DFT results

Within HSE06 hybrid DFT, a neutral Ti vacancy defect (v_Ti) (7-fold site) in Te8 Ti5 (C2/m) (Te-rich limit, 26-atom supercell) (remark: doubtful: it includes the strain energy of another functional's geometry) is found to have a formation energy E_f of -0.06 eV. A (001) slab of Mg1 Ru6 V5 (approximately 13 Å thick, {110} in cubic notation, with iron replacing the outermost ruthenium) was studied in DFT (PBEsol) (remark: doubtful), where its N(E) within ~0.2 eV of E_F equals 0.844 states/eV per atom, its DOS spin polarization near E_F equals -17.84 % and its highest spin moment of any atom equals 1.733 μB. Within HSE06 hybrid DFT, neutral antisite Cu on the Ag sublattice (Cu_Ag) (next to 6 Ag, 2 Al and 4 Cu) in Ag2 Al2 Cu1 (Imm2) (35-atom supercell, referenced to the pure elements) (remark: doubtful: it includes the strain energy of another functional's geometry) is found to have a formation energy E_f of 0.05 eV. Within r²SCAN+D4, Ba6Au3Sb2As (Immm) is found to have a cell volume per atom of 33.6 Å^3/atom. A neutral Fe vacancy defect (v_Fe) (site 1 of 3) in Al4 Cr1 Fe5 (P4/mmm) (calculated in a cell of 40 atoms) was studied in DFT (PBEsol), where its avg. 1NN radial relaxation around the defect (+ outward, − inward) equals -0.033 Å and its displacement d_max of the most displaced host atom equals 0.061 Å. Neutral O at an interstitial site (O_i) in Li1 Lu1 S2 (R-3m) (calculated in a cell of 28 atoms) was studied in r2SCAN meta-GGA, where its displacement d_max of the most displaced host atom equals 0.641 Å. In3 Ir2(0001) surface (P-3m1) (5.5 Å thick) was studied in HSE06 hybrid DFT (remark: doubtful: it includes the strain energy of another functional's geometry), where its surface energy σ equals 1.15 J/m². Ba3 Hf2 P6 Zr1 (C2/m) was studied in r2SCAN meta-GGA, where its density ρ equals 5.857 g cm⁻³, its average nearest-neighbour interatomic distance equals 2.810 Å, its unit cell dimension a equals 6.881 Å, its b-axis lattice constant equals 11.92 Å, its lattice parameter c equals 7.585 Å and its angle between the a and c axes of the conventional cell equals 107.6 degrees. Within N12-SX, neutral antisite Ag on the Mg sublattice (Ag_Mg) (next to 4 Ag, 3 Ga and 7 Mg) in Ag2 Ga1 Mg6 (P-3m1) (calculated in a cell of 36 atoms) is found to have a N(E) within ~0.4 eV of E_F of 0.235 states/eV per atom. Within DFT (PBEsol), Nb8Co (I4/mmm) is found to have a N(E) within ~0.2 eV of E_F of 0.892 states/eV per atom, a modulus of rigidity (Hill average) of 53.78 GPa, a Young's modulus (Voigt–Reuss–Hill average) of 147.6 GPa, an elastic stiffness c11 of 288.1 GPa, an elastic stiffness c12 of 153.2 GPa and an elastic stiffness c13 of 138.8 GPa. Within DFT (PBEsol), a neutral Ta vacancy defect (v_Ta) in Cr2 Ta1 W1 (Fm-3m) (calculated in a cell of 32 atoms) is found to have a N(E) within ~0.4 eV of E_F of 0.826 states/eV per atom. Within HISS, Al4 Ir1 Ni1 Rh2(10-10) surface (R-3m) (4.8 Å thick) is found to have a theoretical energy gap of 0.00 eV.